Computed values

crystal, case, theory, remark, surface energy σ (mean of both faces) [J/m²], energy difference E − Em (m: bulk monoclinic P21/c phase) [meV per cation], E(parent bulk) − E(monoclinic P21/c bulk) [meV per cation], vacuum-level difference ΔE_vac between the two sides (absolute value) [eV]
a free-standing (100) film of 6 cation layers cut from antipolar orthorhombic (Pbca) ZrO2, "indexed on a 10.1 × 5.3 × 5.1 Å cell, bare", HSE06 on r2SCAN+rVV10 geometries, not checked against measurements, 1.75, 542.8, 55.1, 0.00